First-principles data

Crystal  Symmetry  Case  Functional  ΔE relative to Pa-3 [meV atom⁻¹]
CO₂  P4₂/mnm, no. 136  initial structure: P42/mnm  r2SCAN+D3(BJ)  8.81
fluorite-type SiO₂  -  -  r2SCAN meta-GGA  810.8